At the r2SCAN meta-GGA level, CsCu3Se2 [C2/m] (remark: the crystal is unstable) shows an energy given off on taking up O2 of 3.27 eV per molecule. According to HSE06 hybrid DFT, Ag2RuNbO6 [C2] has a calculated band gap of 2.20 eV. At the HSE06 hybrid DFT level, RbTlSe [C2/m] shows a calculated least direct gap of 1.99 eV. According to r²SCAN+rVV10, FeNbBr8 [Cmcm] has an energy of formation of -0.86 eV/atom. According to r²SCAN+U, Fe2P2O7 [C2/m] has a density of 3.88 g/cm³. At the r²SCAN+rVV10 level, LiSrVO4 [Cc] (remark: without LO-TO splitting) shows a top optical phonon of 909 cm-1. At the r2SCAN meta-GGA level, PaOs2Si2 [I4/mmm] shows an energy of formation of -0.76 eV/atom. According to r2SCAN meta-GGA, Sc4NiPt [P21/m] has an energy of formation of -0.69 eV/atom.